DFT results

At the DD-r²SCAN level, N on Ge's site next to a vacancy of Ge in diamond-cubic Ge [Fd-3m] (net spin 0 μB at charge -1 and 1 μB at charge -2) (remark: the spin is unsure; depends on the cell's size; such barriers missed their lab check, and real ones can be far lower) shows a classical e⁻ capture barrier (CCD curve crossing, q$_{initial}$ = -1) of 0.17 eV and a Marcus-theory energy barrier to electron capture, initial charge -1 of 0.36 eV.
At the RPBE//rev-vdW-DF2 level, the loss of one H atom from adsorbed CH$_2$C(CH$_2$)O to the Ir(111) surface, leaving CH$_2$C(CH)O* and H* (remark: not checked against measurements) shows a reaction energy at infinite separation of the adsorbed species of 0.37 eV.
At the r²SCAN+rVV10 level, monoclinic (P21/c) Hf0.5Zr0.5O2 with uncompensated vacancies on 6.25% of the O sites (stress-free, one quasi-random Hf16Zr16O60 cell) shows a mass density of 7.992 g/cc and an effective infrared-active mode frequency of 354 cm⁻¹.
At the r²SCAN-D4//ωB97X-D3(BJ) level, the gas-phase DI channel e⁻ + PO$_2$I → 2e⁻ + POI⁺ + O (remark: not checked against measurements) shows a reaction threshold energy from thermochemistry at 0 K of 14.86 eV.